Calculated properties

DD-PBE0 on HSE06 geometries gives interstitial Co (Coᵢ) in 4H-SiC (space group P6₃mc, no. 186) (4H polytype, charge +1, spin 1, about C3v symmetry, nucleus: C with 4 Si at 1.87 to 1.98 Å and 1 Co at 2.12 Å, 2.12 Å from the atom with the most spin, mean of 3 alike) an A_iso(¹³C) of 11.6 MHz, a ¹³C anisotropic hyperfine parameter b (A∥ = a + 2b) of 2.42 MHz and a net spin within the atom's Voronoi cell of 0.015 electrons.